Calculated properties

Al3Pb [Pm-3m, cubic] by PET-MAD-S 1.6 (machine-learned potential) (remark: doubtful: the cell and its end members may not have kept one structure) => mixing energy relative to Pb and Al in the Fm-3m structure 333.8 meV atom⁻¹